Formula	Case	Theory	Remark	Result
bare cubic TaN(100), distorted	N atom (bonded to 2 C and Si, and to Ta of the surface; one of 2 alike) of intact adsorbed SiH(NMe2)3, coverage 0.65 per nm²	r2SCAN+rVV10	the thin slab distorts; the surface is metastable, as it has a lower form	smallest bonded N–C distance 1.47 Å; longest N–C bond length 1.48 Å; internuclear distance of the nitrogen-silicon bond 1.97 Å; d(N–Ta_surf) 2.29 Å; vertical distance above the highest heavy atom of the adsorbate-free surface 1.7 Å
clean Al(111) surface	N atom (bonded to 2 C and Hf, and to Al of the surface) of intact adsorbed HfCp(NMe2)3, adsorbate coverage of 0.91 per nm²	r2SCAN+rVV10	-	smallest bonded N–C distance 1.48 Å; longest N–C bond length 1.49 Å; internuclear distance of the nitrogen-hafnium bond 2.28 Å; d(N–Al_surf) 2.06 Å; vertical distance above the highest heavy atom of the adsorbate-free surface 2.9 Å